Computed values

When rhombohedral Hf2GaC (R-3m, No. 166) (uniaxially strained by -1.5% along [11-20]) is calculated with SevenNet-l3i5 (machine-learned potential), the energy relative to the unstrained cell is 1.800 meV/atom and the uniaxial stress, positive in tension is -2.354 GPa.
When ScAlN2 (R3m) (+3% uniaxial strain along [0001]) is calculated with GGA-PBEsol, the energy relative to the unstrained cell is 9.678 meV/atom and the uniaxial stress, positive in tension is 8.559 GPa.
We ran PET-OMAD-S+D3(BJ) (machine-learned potential) on monoclinic Ga2Al2As3Sb (C2, No. 5) (-2% biaxial strain parallel to (001)) and found that its energy relative to the unstrained cell is 6.981 meV/atom and its mean in-plane stress, positive in tension is -2.400 GPa.
We ran PET-OMat-S+D3(BJ) (machine-learned potential) on zinc-blende ZnSe (F-43m) (+3% uniaxial strain along [110]) and found that its energy relative to the unstrained cell is 4.529 meV/atom and its uniaxial stress, positive in tension is 2.119 GPa.
We ran MACE-MPA-0 (machine-learned potential) on tetragonal CuAuSn (I4/mmm, No. 139) (uniaxially strained by +1.5% along [110]) and found that its energy relative to the unstrained cell is 0.710 meV/atom and its uniaxial stress, positive in tension is 0.777 GPa.
We ran PET-OMat-S (machine-learned potential) on tetragonal Ti3Mn2Fe (P4/mmm, No. 123) (-3% biaxial strain parallel to (001)) and found that its energy relative to the unstrained cell is 26.51 meV/atom and its mean in-plane stress, positive in tension is -11.33 GPa.
We ran MACE-MPA-0 (machine-learned potential) on tetragonal BaO2 (shear strain of +1.5% between the [001] and [110] directions) and found that its energy relative to the unstrained cell is 0.392 meV/atom and its shear stress is 0.480 GPa.
We ran PET-OMAD-S (machine-learned potential) on orthorhombic BaZnO2 (Cmcm, No. 63) (+1% biaxial strain parallel to (010)) and found that its energy relative to the unstrained cell is 1.375 meV/atom and its mean in-plane stress, positive in tension is 1.476 GPa.
We ran PET-OMat-S+D3(BJ) (machine-learned potential) on 4H-SnS2 (shear strain of +2.25% between the [1-100] and [0001] directions) and found that its energy relative to the unstrained cell is 0.273 meV/atom and its shear stress is 0.180 GPa.
We ran SevenNet-0 (machine-learned potential) on monoclinic Ba2N2H (C2/c, No. 15) (-2% biaxial strain parallel to (001)) and found that its energy relative to the unstrained cell is 3.344 meV/atom and its mean in-plane stress, positive in tension is -1.233 GPa.
When BeZnO2 (I-42d) (+1.5% biaxial strain in the (100) plane, other dimensions held) is calculated with PET-OMAD-S+D3(BJ) (machine-learned potential), the energy relative to the unstrained cell is 4.650 meV/atom and the mean in-plane stress, positive in tension is 5.451 GPa.
When hexagonal ZrAl2 (P6/mmm, No. 191) (uniaxially strained by -3% along [1-100]) is calculated with vdW-DF3-opt2 (remark: doubtful), the energy relative to the unstrained cell is 9.140 meV/atom.
When orthorhombic Cs2PtCl2Br2 (Pmm2, No. 25) (-3% biaxial strain parallel to (001)) is calculated with GGA-PBEsol, the energy relative to the unstrained cell is 5.288 meV/atom and the mean in-plane stress, positive in tension is -0.774 GPa.
When spinel CdIn2O4 (+1% biaxial strain parallel to (110)) is calculated with vdW-DF-cx, the energy relative to the unstrained cell is 1.775 meV/atom and the mean in-plane stress, positive in tension is 1.975 GPa.
We ran HISS on tetragonal Ge13C (I-4m2, No. 119) (+2% biaxial strain parallel to (001)) and found that its energy relative to the unstrained cell is 8.608 meV/atom and its mean in-plane stress, positive in tension is 3.230 GPa.
We ran EAM (force field) on tetragonal AuAg3 (I4/mmm, No. 139) (-3% biaxial strain parallel to (001)) and found that its energy relative to the unstrained cell is 10.77 meV/atom and its mean in-plane stress, positive in tension is -3.727 GPa.